First-principles data

Formula, Symmetry, Theory, Result
OsS2 (osmium disulfide), Pnnm, DFT (r2SCAN), calculated lowest direct bandgap 0.76 eV
Cr2GaSc, Fm-3m, HSE06+D3, calculated lowest direct bandgap 1.89 eV; theoretical density 5.76 g cm⁻³